We ran rev-vdW-DF2 on the (11-20) surface of rhombohedral C2 Nb2 Ta1 [R-3m, no. 166] (t_film = 4.7 Å) (remark: doubtful: it includes the strain energy of another functional's geometry) and found that its surface energy is 3.42 J/m².